We ran rev-vdW-DF2 on the Rh_Ir defect 4.4 Å beneath the Al/Ir-terminated (110) surface of IrAl and found that its h_Rh above the clean-surface top atomic plane is -4.43 angstrom, its displacement Δr of Rh from its nominal lattice site is 0.01 angstrom, its d_min(Rh–Al) is 2.59 angstrom, its d_min(Rh–Ir) is 2.98 angstrom, its q_Bader(Rh) is -1.55 e and its largest shift in a host atom's position is 0.01 angstrom.

We ran rev-vdW-DF2 on TiN(100) with Rh in place of one N atom 4.3 Å below the surface and found that its h_Rh above the clean-surface top atomic plane is -4.18 angstrom, its displacement Δr of Rh from its nominal lattice site is 0.11 angstrom, its d_min(Rh–Ti) is 2.30 angstrom, its q_Bader(Rh) is -1.17 e and its largest shift in a host atom's position is 0.38 angstrom.